| Formula | Space group | Functional | Remark | Highest polar longitudinal frequency [cm-1] |
|---|---|---|---|---|
| CuAu-ordered AlGaN2 | - | DFT-r2SCAN | - | 835 |
| GaInMg3O6 | R3m | DFT-r2SCAN | - | 705 |
| CaCs2F4 | I4/mmm | DFT-r2SCAN | - | 443 |
| Cs3MnF7 | P4/mbm | r2SCAN+U and HSE06 | - | 659 |
| NbFeTe3 | P2_1/m | PBEsol+U | - | 261 |
| double perovskite InBa2SbO6 | - | DFT-r2SCAN | - | 715 |
| SnAgTeO6 | C2/c | r2SCAN and HSE06 | - | 709 |
| Ca2SnMoO6 | P21/c | r2SCAN and HSE06 | - | 741 |
| CuSrTeF | P4/nmm | DFT-r2SCAN | has imaginary modes | 353 |
| CuAgF6 | P312 | r2SCAN and HSE06 | - | 595 |
| Fe2Sr3O5Cl2 | I4/mmm | r2SCAN+U and HSE06 | - | 793 |
| V3CuO8 | Cm | PBEsol+U | - | 1049 |